Task: estimate the r²SCAN+rVV10 result for the neutral Va(N) defect in rhombohedral CdCsN3O6 [No. 146] (33-site supercell, all Δμ = 0 relative to the elemental phases).
Answer: ΔEf 1.40 eV

Task: estimate the DFT-r2SCAN result for the neutral Va(Al) defect (12-fold site) in triclinic Al3Ga4Ag [No. 2] (32-site supercell, all Δμ = 0 relative to the elemental phases) (remark: doubtful).
Answer: ΔEf 0.11 eV

Q: What does DFT (LDA) give for the neutral Va(In) defect (site 4 of 4) in tetragonal BiSn2In9 [No. 123] (24-site supercell, all Δμ = 0 relative to the elemental phases) (remark: doubtful: it includes the strain energy of another functional's geometry)?
A: The ΔEf is 0.46 eV.

Q: What does SevenNet-0 (machine-learned potential) give for the neutral Va(Co) defect in hexagonal Co2ScC [No. 180] (36-site supercell, all Δμ = 0 relative to the elemental phases)?
A: The ΔEf is 0.73 eV.

Q: What does DFT-HSE06 give for the neutral H(i) defect in tetragonal Ga2ZnAuSr [No. 119] (25-site supercell, all Δμ = 0 relative to the elemental phases) (remark: doubtful: it includes the strain energy of another functional's geometry)?
A: The ΔEf is 0.17 eV.

Q: What does PET-OMat-S (machine-learned potential) give for the neutral La(Ca) defect in monoclinic LaCaN4 [No. 5] (24-site supercell, all Δμ = 0 relative to the elemental phases)?
A: The ΔEf is -1.14 eV.

Q: What does r²SCAN+D4 give for the neutral Va(As) defect in orthorhombic Ga4NPAs2 [No. 38] (32-site supercell, all Δμ = 0 relative to the elemental phases)?
A: The ΔEf is 2.24 eV.

Q: What does r²SCAN+rVV10 give for the neutral Br(Pd) defect in tetragonal PdTl2Br4 [No. 123] (28-site supercell, all Δμ = 0 relative to the elemental phases)?
A: The ΔEf is 1.56 eV.

Task: estimate the DFT-r2SCAN result for the neutral Va(Al) defect in tetragonal ordered Ga0.5Al0.5N [No. 129] (32-site supercell, all Δμ = 0 relative to the elemental phases).
Answer: ΔEf 7.70 eV

Task: estimate the DFT-PBEsol result for the neutral Va(O) defect (site 3 of 3) in monoclinic HfY2MgO6 [No. 14] (40-site supercell, all Δμ = 0 relative to the elemental phases).
Answer: ΔEf 6.75 eV

Task: estimate the DFT-HSE06 result for a neutral N vacancy (next to 3 Si and 1 Sn) in SnGe2Si3N8 [R3m] (28-atom cell, from the pure elements) (remark: doubtful: it includes the strain energy of another functional's geometry).
Answer: ΔEf 3.45 eV

Task: estimate the r²SCAN+SOC result for the neutral Va(Te) defect in trigonal Pd2IrTe6 [No. 162] (27-site supercell, all Δμ = 0 relative to the elemental phases) (remark: doubtful: it includes the strain energy of another functional's geometry).
Answer: ΔEf 1.79 eV

Q: What does DFT-PBEsol give for the neutral Va(Si) defect (site 3 of 5) in rhombohedral Ge4Si7C [No. 146] (24-site supercell, all Δμ = 0 relative to the elemental phases)?
A: The ΔEf is 1.78 eV.

Q: What does SOGGA give for the neutral Cd(Te) defect (site 2 of 4) in rhombohedral ordered CdS0.5Te0.5 [No. 160] (48-site supercell, all Δμ = 0 relative to the elemental phases) (remark: doubtful: it includes the strain energy of another functional's geometry)?
A: The ΔEf is 2.80 eV.

Q: What does PET-OMat-S (machine-learned potential) give for the neutral Va(Ca) defect (10-fold site) in tetragonal Bi2Ca4O [No. 139] (35-site supercell, all Δμ = 0 relative to the elemental phases)?
A: The ΔEf is 2.79 eV.

Task: estimate the DFT (LDA) result for the neutral Va(Na) defect in trigonal CrNaSe2 [No. 164] (36-site supercell, all Δμ = 0 relative to the elemental phases) (remark: doubtful: it includes the strain energy of another functional's geometry).
Answer: ΔEf 2.15 eV